First-principles data

GeBi3SbTe7 (space group P3m1, #156) by HSEsol -> theoretical energy band gap 0.59 eV
3R-CuInO2 by DFT (PBEsol) -> theoretical energy band gap 0.36 eV
Cd2Mn2PAs (space group P4mm, #99) by DFT (PBE) -> theoretical energy band gap 0.00 eV
Mo4Se7Te (space group Cm, #8) by LAK -> theoretical energy band gap 0.00 eV
HfZrO4 (space group Pc, #7) by GW (G0W0@PBEsol) -> theoretical energy band gap 5.57 eV
Ga2AlAs3 (space group P3m1, #156) by HSE06@PBE -> theoretical energy band gap 1.56 eV
Sn2SiGeSe8, sheet, +4.8% biaxial strain in its plane by HSE06 hybrid DFT -> theoretical energy band gap 0.84 eV
Sc4In3N7 (space group R-3m, #166), biaxial ε_∥ = -1%, (0001) plane by DFT (PBEsol) -> theoretical energy band gap 0.88 eV
Al2NAs (space group Pmn21, #31), uniaxial [100] strain of +2%, laterally clamped by DFT-LDA -> theoretical energy band gap 0.00 eV
ZnGeO2 (space group P4/nmm, #129) by vdW-DF-C09 -> theoretical energy band gap 0.00 eV
CdMgSe2 (space group Cm, #8) by rev-vdW-DF2+U -> theoretical energy band gap 1.29 eV
CaTiO3 (space group P4mm, #99), at the lattice parameters of PbTiO3 by HSE06 hybrid DFT -> theoretical energy band gap 3.96 eV [measured: unstrained CaTiO3 (orthorhombic, Pnma): band gap = 3.6 eV]
ScAlO3 (space group R-3c) by HSE06+D3(BJ) -> theoretical energy band gap 5.76 eV
8H-SiC (space group P63mc), -1.5% uniaxial strain along [0001] by DFT-LDA -> theoretical energy band gap 1.63 eV [measured: unstrained SiC (8H, P63mc): band gap = 2.86 eV (indirect, exciton gap)]
cubic CsSnBr3 (space group Pm-3m, #221) by HSE06 hybrid DFT -> theoretical energy band gap 1.10 eV
PdGeAs (space group F-43m, #216), at the lattice parameters of NiGeAs by LDA (VWN) -> theoretical energy band gap 0.00 eV
B2NAs (space group C2/m, #12), (001) biaxial strain, ε_∥ = -3%, ε_⊥ = 0 by rVV10 -> theoretical energy band gap 0.00 eV
wurtzite CdS (space group P63mc, #186) by PBE0 -> theoretical energy band gap 2.62 eV [measured: band gap = 2.42 eV (hexagonal)]
CdHgSeTe (space group Pmm2, #25) by DFT-LDA -> theoretical energy band gap 0.00 eV
InCuGa2O4 (space group P-6m2), +0.8% biaxial strain in the (10-10) plane by DFT (PBEsol) -> theoretical energy band gap 0.00 eV
MgZnGa4O8 (space group F-43m, #216) by PBE0@PBE -> theoretical energy band gap 5.38 eV [measured: Zn0.5Mg0.5Ga2O4 (alloy, spinel, Fd-3m): optical gap = 4.75 eV (single crystal, 298 K, direct, from α² extrapolation, optical absorption)]
In3ScO6 (space group R3, #146), at the lattice parameters of In3GaO6 by HSE06 hybrid DFT -> theoretical energy band gap 3.74 eV
K2O6BrCl (space group R3m, #160), uniaxially strained by +3.6% along [1-100] by DFT-LDA -> theoretical energy band gap 4.30 eV
Mg2Zn3S4Se (space group R3m) by DFT (PBEsol) -> theoretical energy band gap 1.73 eV
Nb2Si4C5 (space group R-3m, #166) by r2SCAN meta-GGA -> theoretical energy band gap 0.00 eV
Sc2O3 (space group R3m, #160) by GW (G0W0@PBE) -> theoretical energy band gap 4.88 eV [measured: Sc2O3 (cubic, Ia-3): band gap = 6.0 eV]
NaLiO8Cl2 (space group Amm2, #38), biaxial ε_∥ = -1.2%, (100) plane by DFT (PBEsol) -> theoretical energy band gap 5.47 eV
Ta3Nb2C5 (space group Cm, #8), uniaxially strained by +1.5% along [001] by DFT (PBEsol) -> theoretical energy band gap 0.00 eV
NbW2Mo3S6Se6 (space group P-62m), +3% uniaxial strain along [0001] by DFT-LDA -> theoretical energy band gap 0.00 eV
BaHfGe (space group P4/nmm) by DFT (PBE) -> theoretical energy band gap 0.00 eV
Pb2ZrSnO6 (space group P4mm), +1% biaxial strain in the (110) plane, other dimensions held by DFT (PBE) -> theoretical energy band gap 2.18 eV
Ta3AlC2 MAX phase, biaxial ε_∥ = +2%, (0001) plane by revPBE+SOC -> theoretical energy band gap 0.00 eV